{"formula": "ordered Mg1.5Zn1.5N2", "sg": "P3m1", "xc": "HSE", "heat of formation [eV/atom]": -0.39}
{"formula": "LaAgCs2Cl6", "sg": "Fm-3m", "xc": "r²SCAN", "heat of formation [eV/atom]": -2.17}